First-principles data

formula & system & theory & remark & initial-state O 1s core-level binding energy shift relative to the O average in the defect-free film [eV] & initial-state O 1s core-level binding energy shift relative to the same atom in the defect-free structure [eV] \\
\hline
a-InGaZnO$_{4}$ at a low density of 5.24 g/cm³ & O atom (bonded to 3 In; to 4 In without the defect; 3.17 Å from the defect) at interstitial H (charge -1; as a hydroxyl; nearest metals Ga at 2.5 Å, Zn at 2.5 Å, In at 2.7 Å, Zn at 3.0 Å and In at 3.1 Å) & r2SCAN & not checked against measurements; a learned potential made the glass; it may ionize in a larger cell; metals trap two of the electrons, and in HSE06 such forms are almost never as stable as charge +1; includes a lasting rearrangement of the glass; without the cell's charged background, about 0.2 eV higher per unit of positive charge; with the core hole its sign may differ & -0.91 & -0.93 \\